Formula; System; Theory; Remark; Ni 2p3/2 chemical shift referenced to the substrate's own Ni 2p3/2 line [eV]
bare NiSi(010), in the setting Pnma, whose b is the shortest axis; "surface Ni atom (bonded to 6 Si, and to Ru of the adsorbate; 1.2 Å below the adsorbate-free surface's top heavy atom) beside intact adsorbed RuO4, coverage 0.89 per nm²"; RPBE ΔSCF on r2SCAN+rVV10 geometries; "its lab check passed, but had no case like this; the thin slab distorts; the surface is metastable, as it has a lower form; partly dissociated, with a bond stretched by over 18%; at best metastable, as a reacted form is lower"; -0.52